## cadmium orthosilicate in No. 62
HISS results
theoretical HISS band gap: 4.30 eV
theoretical HISS minimum direct gap minus fundamental gap: 0.00 eV

## Na3Cd2SbO6 in No. 70
HISS results
theoretical HISS band gap: 3.94 eV
theoretical HISS minimum direct gap minus fundamental gap: 0.23 eV